Calculated properties

- interstitial oxygen near the interface between amorphous HfO2 and the underlying amorphous In3GaZn2O8, 5.8 Å into the amorphous In3GaZn2O8 from interface 2, bonded to 1 O at charge +2, bonded to 1 Ga + 2 In + 1 Zn at charge -2: r2SCAN (remark: one site in one model; one charge is only metastable; the glass itself may hold the carrier; includes a wider rearrangement of the stack; the defect moves or rebonds away from this site; not converged with the cell's size; the same calculation in HSE06 missed its lab check) transition level above valence band of amorphous In3GaZn2O8 (+2/0) -0.07 eV
- O-deficient site (V_O) with added N close to the a-Al2O3/a-In3GaZn2O8 interface, 0.4 Å into the amorphous Al2O3 from interface 2: r2SCAN (remark: one site in one model; a metastable level in HSE06; the same calculation in HSE06 missed its lab check) transition level above valence band of amorphous In3GaZn2O8 (0/-1) 0.57 eV